## amorphous Si3N4 with 4.3 F and 4.3 NH per nm², etch step (*N)2SiF2 + F2(g) → (*N)SiF3 + *NF (F2 breaking the Si-N back bond; once the site has reacted with 1 HF), at the Si that starts bonded to F at 1.58, F at 1.58, N at 1.72 and N at 1.74 Å, whose 1.74 Å bond breaks, 1.16 nm² cell
r2SCAN+rVV10 results
remark: its edge-sharing tetrahedra may be unusually reactive; one patch of a glass that a learned potential made; one site of one small amorphous model; the surface is metastable, as it has a lower form
interatomic distance between the newly bonded Si and F atoms in the product: 1.57 Å
interatomic distance between the newly bonded N and F atoms in the product: 1.47 Å

## clean α-quartz SiO2(0001) with siloxane-bridge termination, etch step (*O)3SiF + HF(g) → (*O)2SiF2 + *OH (HF breaking the Si-O back bond; once the site has reacted with 1 HF), periodic slab with a lateral area of 1.44 nm²
r2SCAN+rVV10 results
interatomic distance between the newly bonded Si and F atoms in the product: 1.57 Å
interatomic distance between the newly bonded O and H atoms in the product: 0.96 Å

## Si0.5Ge0.5(100), with OH on each dimer's Si and H on its Ge, on alternate sides of the row, etch step (*Ge)(*GeH)(*Si)Si(OH) + HF(g) + HF(g) → (*Ge)(*GeH)(*Si)SiF + HF(g) + H2O(g) (HF replacing OH, with a second HF as the proton's relay), at a site where one Si atom starts bonded to O at 1.66, Si at 2.37, Ge at 2.39, Ge at 2.46 Å, 1.22 nm² cell
r2SCAN+rVV10 results
remark: one random arrangement of the alloy
new silicon–fluorine bond length in the product: 1.61 Å